[r2SCAN+rVV10] triclinic C26H30Cu2N4O10 in #2: density of states effective mass for electrons = 15 m_0, effective density of states in the conduction band at 300 K = 1.4e+21 per cm³, energy offset of the next same-spin conduction band = 1.12 eV, hole density-of-states effective mass = 21 m_0, valence-band effective DOS at 300 K = 2.5e+21 per cm³, energy separation to the next valence band of the same spin = 0.37 eV
[r2SCAN+rVV10] triclinic KPbPtBr6 in #1: density of states effective mass for electrons = 1.1 m_0, effective density of states in the conduction band at 300 K = 3e+19 per cm³, energy offset of the next same-spin conduction band = 0.29 eV, effective mass of holes = 4.6 m_0, hole density-of-states effective mass = 6.2 m_0, valence-band effective DOS at 300 K = 3.9e+20 per cm³